With r2SCAN, we obtain for Li2Nb3O6 (P-31m, #162) a shear modulus of 70 GPa and an E-modulus of 175 GPa.
With r2SCANh, we obtain for GeLi4Mg2Se2 (I-4m2, #119) a calculated direct gap Eg^dir of 1.79 eV, a calculated energy gap including spin-orbit interaction of 1.31 eV, a crystal density of 2.90 g/cm3 and an energy relative to the most stable decomposition products of 90 meV per atom.
With r2SCAN, we obtain for C3Ga2Hf6Pb3 (P-3m1, #164) a formation energy of -0.7 eV per atom.
With RPBE, we obtain for a (001)-oriented B2Co2Dy surface (I4/mmm, #139) a RPBE ΔE_ads(*C) of 2.58 eV.
Calculations on CaCeHfN5P (Fmmm, #69) with r2SCAN yield a net magnetization of 0.0 μ_B/atom.
With r2SCAN, we obtain for Al2Cu3NiTi2 (Pn-3m, #224) an rms electron velocity at the Fermi level of 4.05 10⁵ m/s.
Calculations on FeNi2 (Pmma, #51) with r2SCAN yield a mean atomic volume of 11 Å³/atom.
Calculations on La5Au2Bi3Sb2 (P-3m1) with r2SCAN+D4 yield a crystal density of 8.61 g/cm3, an energy relative to the most stable decomposition products of 44 meV per atom and a density of states at the Fermi level of 0.46 per eV per atom.